crystal; symmetry; case; functional; Bader charge on K for defect charge state q = -1 [e]
MgZnSe₂; P-4m2; potassium on the zinc site, an ordered alloy; r2SCAN+rVV10; 0.77